First-principles data

formula, symmetry, functional, remark, result
NaAgTa2O6, #146, MACE-MPA-0 (machine-learned potential), without LO-TO splitting, highest optical phonon frequency at Γ 909 cm^-1
PrMn3As2, #191, DFT-PBE, -, length of lattice vector a 5.444 Å; cell length c 3.833 Å